At the DFT-HSE06 level, AgSbAsO₆ (C2/c, no. 15) shows a calculated lowest direct bandgap of 2.05 eV and a calculated band gap with SOC of 1.94 eV.